## Mn$_{5}$W$_{4}$ (P$\bar{3}$m1)
PET-OMat-S (machine-learned potential) results
remark: without LO-TO splitting
maximum zone-center phonon frequency (no LO-TO splitting): 237 cm^-1

## RbBeSb (P63/mmc)
PBEsol+D3 results
remark: without LO-TO splitting
maximum zone-center phonon frequency (no LO-TO splitting): 502 cm^-1

## CsCl$_{3}$ (R$\bar{3}$m)
PBEsol+D3(BJ) results
remark: without LO-TO splitting
maximum zone-center phonon frequency (no LO-TO splitting): 276 cm^-1

## Sc12AlSn3 (P4/mmm)
MACE-MPA-0 (machine-learned potential) results
remark: without LO-TO splitting
maximum zone-center phonon frequency (no LO-TO splitting): 225 cm^-1

## MgCdZn2O4 (R3m)
MACE-MPA-0 (machine-learned potential) results
remark: without LO-TO splitting
maximum zone-center phonon frequency (no LO-TO splitting): 560 cm^-1

## MoPdS$_{4}$ (P2$_{1}$/c)
DFT (PBEsol) results
remark: without LO-TO splitting
maximum zone-center phonon frequency (no LO-TO splitting): 417 cm^-1

## Sr$_{2}$IrPt$_{3}$In$_{4}$ (P$\bar{4}$m2)
PET-OMAD-S (machine-learned potential) results
remark: without LO-TO splitting
maximum zone-center phonon frequency (no LO-TO splitting): 197 cm^-1

## Mn2PbAl (P4/mmm)
DFT (PBEsol) results
remark: without LO-TO splitting
maximum zone-center phonon frequency (no LO-TO splitting): 309 cm^-1